| compound | space group | system | functional | mean atomic volume [Å3/atom] |
|---|---|---|---|---|
| Cu2MoO3 | P21/m | - | r²SCAN | 12.8 |
| VPt2Al3 | C2/m | - | r²SCAN | 14.5 |
| barium strontium iron nitride Ba2SrFeN3 | P21/m, no. 11 | - | r²SCAN | 21.4 |
| SrGa2O3S | P-31c, no. 163 | - | r2SCANh | 16.2 |
| copper vanadium sulfide Cu2VS2 | P2/m, no. 10 | - | r2SCAN+rVV10 | 16.4 |
| SrMgIn2O5 | C2/m | - | r²SCAN | 12.6 |
| scandium gallium oxide ScGa3O3 | C2/m, no. 12 | - | r²SCAN | 14.2 |
| FePSe | P21/c, no. 14 | - | r²SCAN | 14.5 |
| V2MoO5 | P2/c | - | r2SCAN+U | 10.9 |
| yttrium silicide Y3Si | Pnma, no. 62 | - | r²SCAN | 28.1 |
| Nd2Fe3CoSi4 | P4/nmm | - | r²SCAN | 16.2 |
| Au4PCl | P-1, no. 2 | - | r2SCAN+rVV10 | 19.9 |
| nickel iron oxide NiFe2O4 | I212121, no. 24 | - | r2SCAN+U | 10.5 |
| lanthanum titanium copper silicide LaTiCuSi | Pmmm, no. 47 | no spin | r²SCAN | 20.4 |
| hafnium tin oxide HfSn3O5 | P21/c, no. 14 | - | r2SCAN+rVV10 | 15.2 |
| Ba3MoOSe4 | Cm, no. 8 | - | r²SCAN | 28.6 |